First-principles data

Crystal	Space group	System	Method	Remark	Result
monoclinic hafnium(IV) oxide	P21/c, #14	Sn(Hf)-O(i) pair, charge +1, spin 1/2, about C1 symmetry, nucleus: O with 1 O at 1.37 Å and 2 Hf at 2.16 to 2.55 Å, part of the defect and with the most spin	DD-PBE0 on HSE06 geometries	the sign means little, as η is near 1	¹⁷O quadrupole coupling constant 14.2 MHz
ordered Hf0.5Zr0.5O2	Pc, #7	Al(Hf)-W(Hf) pair, polar orthorhombic phase, Hf and Zr in alternate (001) planes, charge 0, spin 1/2, about C1 symmetry, nucleus: O with 1 W at 2.04 Å, 2 Zr at 2.15 to 2.34 Å and 1 Hf at 2.31 Å, 2.04 Å from the atom with the most spin	r2SCAN on HSE06 geometries	-	¹⁷O quadrupole coupling constant -2.01 MHz; integrated spin magnetization in the atom's Voronoi volume 0.042 electrons
alpha-Al2O3	R-3c	Mg on Al's site next to Si on Al's site, charge +1, spin 1/2, about C1 symmetry, nucleus: O with 3 Al at 1.87 to 2.05 Å and 1 Mg at 2.33 Å, with the most spin	r2SCAN on HSE06 geometries	-	¹⁷O quadrupole coupling constant -9.46 MHz; integrated spin magnetization in the atom's Voronoi volume 0.585 electrons
monoclinic zirconium(IV) oxide	-	Nb(Zr)-Y(Zr) pair, charge +1, spin 1/2, about C1 symmetry, nucleus: O with 2 Zr at 2.17 to 2.19 Å and 1 Y at 2.36 Å, with the most spin	r2SCAN on HSE06 geometries	-	¹⁷O quadrupole coupling constant -12.4 MHz; integrated spin magnetization in the atom's Voronoi volume 0.695 electrons